Within AM05, Al₂NP [P3m1] is found to have a lowest zone-center optical phonon frequency (negative if imaginary) of 144.2 cm^-1.
Within PET-MAD-S 1.6 (machine-learned potential), GeSi₂ [P3̄m1] is found to have a volume per atom of 21.0 Å³ per atom.
As measured, unstrained MnRhNiSn (L2_1 Heusler, Fm-3m) has a saturation moment per atom of 1.01 μB. Within DFT (PBEsol), MnRhNiSn [F-43m] (+1% biaxial strain in the (111) plane) is found to have a magnetic moment of 1.05 μB per atom.
Ru2CoPdSi8 [R-3m] was studied in DFT (LDA) (remark: doubtful: it includes the strain energy of another functional's geometry), where its heat of formation equals -0.38 eV/atom.